Calculated properties

compound; space group; system; functional; remark; result
Si2Sb2Te; P2/c, #13; -; r2SCAN+rVV10; -; E_f -0.01 eV per atom
BaZnO; Cmcm, #63; -; r²SCAN; -; E_f -1.68 eV per atom
Al2VO4; Pmmn, #59; -; HSE; -; V/N 9.5 Å3/atom
TiMnSb; P4/nmm; (001) surface; r²SCAN; -; work function φ 3.58 eV
Ti2MnFeRuCu; P4mm, #99; -; r²SCAN; -; "density 7.58 g/cm3; crystal binding energy relative to isolated atoms 4.92 eV per atom; D(EF) 0.488 per eV per atom"
ZrCo3Ge3; R-3m, #166; -; r²SCAN; -; V/N 13.8 Å3/atom
WAsO4; P1, #1; -; r2SCAN+rVV10; -; calculated smallest valence-to-conduction band separation at the same k-point 0.67 eV
Ge3MoN3; P-1, #2; NSP calculation; r²SCAN; -; V/N 13.3 Å3/atom
LiMgMn3Si8B48; Pm, #6; -; r²SCAN; -; V/N 9.2 Å3/atom
Y2(CN2)3; R-3c; (01-12) surface; r²SCAN; -; IP 6.18 eV
Fe4C; P312, #149; -; r²SCAN; -; V/N 10.6 Å3/atom
CuMgV2O6; P2/c, #13; -; r2SCAN+U; -; "density 4.36 g/cm3; E_hull (compound itself excluded from the hull) 8 meV per atom"
CoGa2S4; P-3m1, #164; -; r2SCAN+rVV10; the magnetic order is undecided; total magnetic moment per atom 0.00 μB/atom
SiP2N4S; Pnma; -; r2SCAN+rVV10; -; calculated smallest valence-to-conduction band separation at the same k-point 2.22 eV
RbNaO; P4/nmm, #129; -; the relaxation of a second structure type (r2SCAN); -; DFT band gap in the half-Heusler structure 1.79 eV
Ba2Ni2TeIO12; C2, #5; -; r2SCAN+U; -; density 5.29 g/cm3
Mn4NH3; Pm-3m; double counting: fixed, bands: pbesol, kelvin: 600; PBEsol+DMFT at 600 K with no U on the anions and a fixed double counting, paramagnetic; -; "energy gap from paramagnetic DMFT 0.0 eV; largest long-lived local moment along one axis in paramagnetic DMFT 3.25 Bohr magnetons; largest equal-time local moment along one axis in DMFT 3.47 Bohr magnetons"
Sb2B9N9; P321, #150; -; diffusion Monte Carlo on cohesion (with LDA's fixed nodes, against r2SCAN+rVV10); -; change in cohesive energy on going from DFT to diffusion QMC -0.13 eV per atom
LiMn2SbN; P4/mmm, #123; -; r²SCAN; -; V/N 14.0 Å3/atom
BiMnRhSe4; P2/c, #13; -; r2SCAN+rVV10; -; "density 7.20 g/cm3; E_hull (compound itself excluded from the hull) 169 meV per atom; crystal binding energy relative to isolated atoms 3.68 eV per atom; D(EF) 0.12 per eV per atom"
NiGe3; P-3m1; -; r²SCAN; -; V/N 16.6 Å3/atom
Ga(CO3)F; P21/c, #14; -; r2SCAN+rVV10; -; V/N 11.6 Å3/atom
Fe3CoGe4; R3, #146; -; r²SCAN; -; total magnetic moment per atom 0.00 μB/atom
Mg3Be2(CN2)5; C2/m, #12; -; r²SCAN; -; V/N 11.7 Å3/atom
Cr2Ge; I4/mmm, #139; -; r²SCAN; -; E_f 0.05 eV per atom
NaScTe2; R-3m, #166; -; r2SCAN+rVV10; -; V/N 28.5 Å3/atom
Cu3NiO5; P-1, #2; -; r2SCAN+U; -; V/N 9.7 Å3/atom
In12P10S3; Cmc21, #36; -; r2SCAN+rVV10; -; K0 54 GPa
CoTi2Te5; P3m1, #156; -; r2SCAN+rVV10; the magnetic order is undecided; total magnetic moment per atom 0.04 μB/atom
KBa2Nb2MoO9; Cmcm, #63; -; r²SCAN; -; K0 175 GPa
Nb3CrZn2C; Fd-3m; -; GGA-PBEsol; -; "rigidity modulus 116 GPa; modulus of elasticity in tension 287 GPa"
Fe2NbSb; P3m1; -; r2SCAN+rVV10; -; E_f -0.14 eV per atom